Simulation summary

We ran HSE06 on a neutral fluorine vacancy defect (Vac(F)) in rock-salt LiF (net charge 0, unpaired electrons: 1) (remark: not checked against measurements) and found that its E_form vs. ½ F2(g) is 7.25 eV.
We ran RPA+ on HSE06's orbitals on a neutral oxygen vacancy defect (Vac(O)) (on the site with bonds of Zr 2.03, Hf 2.13, Zr 2.16 Å) in ordered ferroelectric Hf0.5Zr0.5O2 (net charge 0) (remark: this method missed its lab check) and found that its E_form vs. ½ O2(g) is 6.79 eV.